Calculated properties

Li2NbOsO6 (space group R-3, No. 148), tantalum incorporated on the osmium sublattice (Ta_Os), 1 in every 4 substituted by r2SCAN (remark: not the ground state) -> DOS within ~0.4 eV of EF 0.093 states/eV per atom, near-EF spin polarization 73.66 %, net μ_spin per cell 8.987 Bohr magnetons, maximum site-projected spin moment 1.331 Bohr magnetons
NbMo17C9 (space group Cm, No. 8) by r2SCAN -> DOS within ~0.4 eV of EF 0.601 states/eV per atom